the CuZnS$_2$(010) surface (space group Pmc2$_1$, No. 26) (slab thickness = 13.0 Å) was studied in DFT (PBE), where its mean distance to the nearest neighbour equals 2.272 Å, its distance between the film's outermost nuclei equals 11.04 Å and its shortest distance between two atoms equals 2.228 Å.

Within DFT (PBEsol), the ZnHfO$_3$(11$\bar{2}$0) surface (space group R3c, No. 161) (slab thickness = 10.6 Å) is found to have a mean distance to the nearest neighbour of 1.961 Å, a distance between the film's outermost nuclei of 9.964 Å and a shortest distance between two atoms of 1.824 Å.

Within DFT (PBEsol), the (11-20) surface of In2GaAl2As5 (space group R3m) (4.1 Å film) is found to have a mean distance to the nearest neighbour of 2.461 Å, a distance between the film's outermost nuclei of 2.895 Å and a shortest distance between two atoms of 2.392 Å.

The (010) surface of MgV2O6 (space group C2/m) (6.9 Å film) was studied in DFT (PBE), where its mean distance to the nearest neighbour equals 1.725 Å, its distance between the film's outermost nuclei equals 5.874 Å and its shortest distance between two atoms equals 1.660 Å.

Within DFT (PBE), a (10-10) film of TiS (about 8 Å thick, with Se for the outermost S) is found to have a mean distance to the nearest neighbour of 2.427 Å, a height between the outermost atoms of 8.012 Å and a distance from a replaced site to the nearest atom of the rest of the film of 2.613 Å.

Within DFT (PBE), the AgCuNiSn(100) surface (space group Pmn2$_1$, No. 31) (slab thickness = 6.7 Å) is found to have a mean distance to the nearest neighbour of 2.671 Å, a distance between the film's outermost nuclei of 4.832 Å and a shortest distance between two atoms of 2.617 Å.

the BiSi$_2$NbO$_8$(100) surface (space group I$\bar{4}$m2, No. 119) (slab thickness = 3.4 Å) was studied in DFT (PBE), where its mean distance to the nearest neighbour equals 1.726 Å, its distance between the film's outermost nuclei equals 2.604 Å and its shortest distance between two atoms equals 1.623 Å.

Within r2SCAN meta-GGA, the (10-10) surface of ThRhAl (space group P-62m) (18.4 Å film) is found to have a mean distance to the nearest neighbour of 2.752 Å, a distance between the film's outermost nuclei of 17.24 Å and a shortest distance between two atoms of 2.575 Å.

The (100) surface of SrRu2As2 (space group I4/mmm) (6.2 Å film) was studied in DFT (PBEsol), where its mean distance to the nearest neighbour equals 2.555 Å, its distance between the film's outermost nuclei equals 4.327 Å and its shortest distance between two atoms equals 2.343 Å.

Within r2SCAN meta-GGA, the (11-20) surface of AlB2-type LuB2 (space group P6/mmm) (11.3 Å film) is found to have a mean distance to the nearest neighbour of 2.045 Å, a distance between the film's outermost nuclei of 9.986 Å and a shortest distance between two atoms of 1.644 Å.

the PbSnSe$_2$(100) surface (space group P4/nmm, No. 129) (slab thickness = 8.7 Å) was studied in DFT (PBE), where its mean distance to the nearest neighbour equals 2.842 Å, its distance between the film's outermost nuclei equals 6.561 Å and its shortest distance between two atoms equals 2.810 Å.

the KO$_3$Cl phase II(11$\bar{2}$0) surface (slab thickness = 8.6 Å) was studied in r2SCAN meta-GGA, where its mean distance to the nearest neighbour equals 1.752 Å, its distance between the film's outermost nuclei equals 7.598 Å and its shortest distance between two atoms equals 1.488 Å.